Simulation summary

formula & space group & method & result \\
\hline
Hf6CO & C2/m & r2SCAN & formation energy -0.9 eV/atom \\
MgAg4In & C2/m & r2SCAN & nearest neighbours (Ag–Ag) 2.87 Å; nearest neighbours (Mg–Ag) 2.88 Å; nearest neighbours (Ag–In) 2.89 Å \\